{"formula": "trigonal BaV2CoO8", "sg": "P-3", "xc": "r²SCAN", "formation energy [eV/atom]": -2.3}
{"formula": "Ti2GeO6", "sg": "C222", "xc": "GGA-PBEsol", "formation energy [eV/atom]": -2.6}
{"formula": "monoclinic ordered Sn0.25Si1.75C", "sg": "Cm", "xc": "GGA-PBEsol", "formation energy [eV/atom]": 0.3}
{"formula": "TiBiSe2", "sg": "P-6m2", "xc": "SevenNet-l3i5 (machine-learned potential)", "formation energy [eV/atom]": -0.8}
{"formula": "orthorhombic In4NPAs2", "sg": "Pmm2", "xc": "GGA-PBEsol", "formation energy [eV/atom]": -0.1}
{"formula": "tetragonal Cs2CuAuI6", "sg": "I4/mmm", "xc": "PET-OMat-S+D3(BJ) (machine-learned potential)", "formation energy [eV/atom]": -1.0}
{"formula": "monoclinic MgBe2Te3", "sg": "Cc", "xc": "PET-OMat-S+D3(BJ) (machine-learned potential)", "formation energy [eV/atom]": -0.4}
{"formula": "Ag3Rh3Co6Al4", "sg": "Cm", "xc": "r²SCAN", "formation energy [eV/atom]": -0.2}
{"formula": "Heusler TiPd2Sn", "xc": "GGA-PBEsol", "formation energy [eV/atom]": -0.6}
{"formula": "Mg2SbAsSe6", "sg": "R3", "xc": "rev-vdW-DF2", "formation energy [eV/atom]": -0.5}
{"formula": "hexagonal LaZrNi4Ga2", "sg": "P-6m2", "xc": "PET-OMat-S (machine-learned potential)", "formation energy [eV/atom]": -0.5}
{"formula": "monoclinic ordered In0.25Al0.25Ga0.5As0.5Sb0.5", "sg": "Cm", "xc": "GGA-PBEsol", "formation energy [eV/atom]": -0.2}
{"formula": "monoclinic Mg3SnSSe3", "sg": "Cm", "xc": "PET-MAD-S 1.6 (machine-learned potential)", "formation energy [eV/atom]": -1.2}
{"formula": "orthorhombic AuSb", "sg": "Pnma", "xc": "r2SCAN-L", "remark": "doubtful: it includes the strain energy of another functional's geometry", "formation energy [eV/atom]": 0.1}
{"formula": "Cu2SiSe3", "sg": "Cc", "xc": "OFR2", "remark": "doubtful: it includes the strain energy of another functional's geometry", "formation energy [eV/atom]": -0.3}
{"formula": "orthorhombic La6In2GaGe", "sg": "F222", "xc": "LAK", "remark": "doubtful: it includes the strain energy of another functional's geometry", "formation energy [eV/atom]": -0.6}
{"formula": "trigonal KAgReCl6", "sg": "P312", "xc": "r²SCAN", "formation energy [eV/atom]": -1.1}
{"formula": "hexagonal La3CuSiSe7", "sg": "P6_3", "xc": "mBEEF", "remark": "doubtful: it includes the strain energy of another functional's geometry", "formation energy [eV/atom]": -1.6}
{"formula": "cubic Sn3CdS4", "sg": "Pm-3m", "xc": "LAK", "remark": "doubtful: it includes the strain energy of another functional's geometry", "formation energy [eV/atom]": -0.4}
{"formula": "monoclinic Ca2C2At", "sg": "C2/c", "xc": "HSE", "remark": "doubtful: it includes the strain energy of another functional's geometry", "formation energy [eV/atom]": -0.6}
{"formula": "monoclinic LaRhGe", "sg": "C2/m", "xc": "TM", "remark": "doubtful: it includes the strain energy of another functional's geometry", "formation energy [eV/atom]": -0.9}
{"formula": "monoclinic ZnGa4Al5", "sg": "P2/m", "xc": "r²SCAN", "formation energy [eV/atom]": 0.1}
{"formula": "trigonal Y3IrAg2", "sg": "P-3m1", "xc": "PET-OMat-S (machine-learned potential)", "formation energy [eV/atom]": -0.5}
{"formula": "CaRuGa2", "sg": "Pnma", "xc": "HSE", "remark": "doubtful: it includes the strain energy of another functional's geometry", "formation energy [eV/atom]": -0.5}
{"formula": "trigonal Ru9Ir5", "sg": "P3m1", "xc": "GGA-PBEsol", "formation energy [eV/atom]": 0.0}
{"formula": "orthorhombic ordered Mo0.5W0.5Pt2", "sg": "Pmmn", "xc": "r²SCAN", "formation energy [eV/atom]": -0.4}
{"formula": "monoclinic Ti2CrN3", "sg": "C2/m", "xc": "r²SCAN", "formation energy [eV/atom]": -1.6}
{"formula": "tetragonal CuAu5Sn4", "sg": "I4", "xc": "r2SCAN+SOC", "remark": "doubtful: it includes the strain energy of another functional's geometry", "formation energy [eV/atom]": -0.1}
{"formula": "Hf2PdH2", "sg": "I4/mmm", "xc": "GGA-PBEsol", "formation energy [eV/atom]": -0.6}
{"formula": "triclinic ordered Cs0.5K0.5CdSb0.5As0.5", "sg": "P1", "xc": "r²SCAN", "formation energy [eV/atom]": -0.5}
{"formula": "trigonal SrPtWO6", "sg": "P312", "xc": "DFT-LDA", "remark": "doubtful: it includes the strain energy of another functional's geometry", "formation energy [eV/atom]": -2.2}
{"formula": "orthorhombic K2TlCl3", "sg": "Immm", "xc": "r²SCAN", "formation energy [eV/atom]": -1.9}